Computed values

DFT (r2SCAN) predicts that WAl2SiON4 (P3m1) has a volume of 11 Å³ per atom.
DFT (r2SCAN) gives the (011) surface of Zr2Si3 (Pmmn) a γ_surf of 1.6 J/m².
r²SCAN+U gives H3O17Mn7Fe (P1) a shear elastic modulus of 52 GPa and an E of 140 GPa.
DFT (r2SCAN) predicts that TaMgN2 (P6_3/mmc) has a shear elastic modulus of 167 GPa and an E of 408 GPa.
DFT (r2SCAN) gives a (10-11)-oriented surface of NbTi3B3O13 (R3) a γ_surf of 0.8 J/m².
r²SCAN+rVV10 predicts that Bi2Y7CaSe6 (Fm-3m) has a reflectance contrast between polarisations at 555 nm of 0 points.
anisotropic Eliashberg theory in PBEsol gives ScNb4C4H (I4/m) a Tc obtained by solving the anisotropic Eliashberg equations of 8.3 K.
DFT (r2SCAN) predicts that VCu2LiS4 (P-42m) (temperature: 300) has a r2SCAN BTE lattice thermal conductivity along c at 300 K of 3.87 W/(m K).
DFT (r2SCAN) gives ZnCa2As2 (Cmc2_1) a κph,a (300 K, r2SCAN BTE) of 3.43 W/(m K), a lattice thermal conductivity along the b axis at 300 K (BTE, r2SCAN) of 1.60 W/(m K), a r2SCAN BTE lattice thermal conductivity along c at 300 K of 2.35 W/(m K), a thermal-conductivity-weighted median phonon mean free path at 300 K from r2SCAN BTE calculations of 21.0 nm, a direction-averaged phonon thermal conductivity of the isotopically pure crystal at 300 K from the Boltzmann transport equation with r2SCAN of 2.48 W/(m K) and a relative weight of four-phonon processes in the scattering of heat-conducting phonons at 300 K (r2SCAN Boltzmann transport) of 6.0 %.
r²SCAN+rVV10 gives Zn2Mg2SrBaP4 (P-3m1) an IR intensity of the strongest mode of 1650 km/mol per formula unit, a total IR intensity per unit volume of 22.08 km/mol per Å³, a fraction of the total IR intensity in the strongest line of 33 % and a maximum phonon frequency ω_max at the Gamma point (no NAC) of 378 cm^-1.
DFT (r2SCAN) gives a (114)-oriented surface of GaNi8Co7 (P4/mmm) an E_vac − EF of 4.9 eV.
rev-vdW-DF2 gives NaLa2BiSeS (P-3m1) a D_calc of 5.78 g/cm3 and an energy above the lowest-energy combination of other phases of 33 meV/atom.
DFT (r2SCAN) predicts that GaIrRe2Ge4 (P-4n2) (temperature: 300) has a r2SCAN BTE lattice thermal conductivity along c at 300 K of 1.64 W/(m K).
DFT (r2SCAN) gives RuLa3N4S (Pnma) a theoretical Eg (direct) of 0.37 eV.
DFT (r2SCAN) gives wurtzite CdSe a λ (r2SCAN, electron doping of 0.1 e/atom) of 0.74, a logarithmic average phonon frequency ω_log at a doping of 0.1 electrons per atom in r2SCAN of 5.1 meV, an anisotropic Tc at a doping of 0.1 electrons per atom (r2SCAN) of 2.0 K and a r2SCAN superconducting Tc for n-type doping of 0.1 electrons/atom of 2.0 K.
r²SCAN with the coupling to phonons gives AlMoNb2 (P4_2/mmc) (spin-orbit: if heavy) a r2SCAN electronic specific heat coefficient γ, including any spin-orbit correction of 19.81 mJ/(mol K²).